Simulation summary

## a-Si3N4 surface model with 4.3 NH2 sites and 4.3 NH sites per nm², etch step (*N)2SiF2 + HF(g) + NH3(g) → (*N)SiF3 + *NH + NH3(g) (HF breaking the Si-N back bond, with NH3 as the proton's relay; once the site has reacted with 1 HF), at the Si that starts bonded to F at 1.59, F at 1.61, N at 1.73 and N at 1.75 Å, whose 1.75 Å bond breaks, 1.16 nm² cell
RPBE//r2SCAN+rVV10 results
remark: not checked against measurements; a proton is already shared or passed in the adsorbed state; one patch of a glass that a learned potential made; one site of one small amorphous model; the surface is metastable, as it has a lower form
co-adsorption energy of both molecules before reaction (negative if bound): -0.50 eV

## α-cristobalite SiO2(101) with a surface chlorine density of 4.9 nm⁻², etch step (*O)SiCl3 + HCl(g) + H2O(g) → *OH + H2O(g) + SiCl4(g) (HCl breaking the last Si-O back bond, with H2O as the proton's relay; once the site has reacted with 2 HCl), 1.63 nm² cell
r2SCAN+rVV10 results
remark: not checked against measurements
co-adsorption energy of both molecules before reaction (negative if bound): -0.71 eV
reaction energy (from the separated reactants to the separated products): 0.40 eV
reaction energy (from the separated reactants to the adsorbed products, before desorption): -0.73 eV
desorption energy of both gaseous products: 1.12 eV

## (10-10) face of GaN with one F adsorbed on each topmost Ga site and one H on each topmost N site, etch step *GaF + *NH + HF(g) + H2O(g) → *GaF-F + *NH-H + H2O(g) (HF splitting its H-F bond over GaF and NH, with H2O as the proton's relay), 0.99 nm² cell
rev-vdW-DF2//r2SCAN+rVV10 results
remark: not checked against measurements
co-adsorption energy of both molecules before reaction (negative if bound): -1.23 eV
reaction energy (from the separated reactants to the separated products): 0.89 eV
reaction energy (from the separated reactants to the adsorbed products, before desorption): 0.21 eV
desorption energy of the gaseous product: 0.68 eV

## hydroxylated bixbyite In2O3(111), with 3.4 bridging OH per nm², etch step *In + *OH + HF(g) + HF(g) → *In-F + HF(g) + H2O(g) (HF turning OH into H2O, with a second HF as the proton's relay), 1.78 nm² cell
rev-vdW-DF2//r2SCAN+rVV10 results
remark: not checked against measurements
co-adsorption energy of both molecules before reaction (negative if bound): -1.09 eV
reaction energy (from the separated reactants to the separated products): -0.38 eV
reaction energy (from the separated reactants to the adsorbed products, before desorption): -2.04 eV